Crystal, Functional, Energy difference ΔE with respect to the starting configuration [eV]
"SiC: 4H-SiC with 2 N added and 3 C removed, in charge state +2, structure ab137f", r2SCAN, -0.13
"HfO2: polar orthorhombic HfO2 with 1 O, 1 Zr and 1 H added, and 1 Hf removed, in charge state −2, structure 8f6918", r2SCAN, 0.08
"Si: the Si(001) surface with 2 F and 1 Si added, structure ace3ce", PBEsol, -0.15
"SiO2: α-quartz with 3 C and 1 H added, and 3 Si removed, in charge state +1, structure 1b95ac", r2SCAN, -0.17
"Ge: germanium with 1 O, 2 P and 1 H added, and 2 Ge removed, in charge state +1, structure df5bdb", PBEsol, 0.47
"ZrO2: monoclinic ZrO2 with 1 N, 1 Ti and 1 H added, and 1 Zr removed, in charge state −2, structure f84947", PBEsol, -2.53
"InAs: the InAs(110) surface with 1 O and 2 S added, structure c88027", r2SCAN, -0.09
"Al2O3: the α-Al2O3(0001) surface with 2 F, 2 O and 2 H added, structure 80b443", PBEsol, 1.56